Computed values

DFT (r2SCAN) run on Ag2Si2O5 (P21) finished: theoretical min. direct gap = 1.95 eV
DFT (r2SCAN) run on Cs2SiF6 (Fm-3m) finished: energy gain upon hole self-trapping = 1.73 eV, self-trapped hole (STH) level above E_v = 5.96 eV